r2SCAN meta-GGA predicts that Hf5O2N5 (space group C2/m, No. 12) has a wavelength of the reflectance dip of 750 nm and a R at the reflectance dip of 18 %.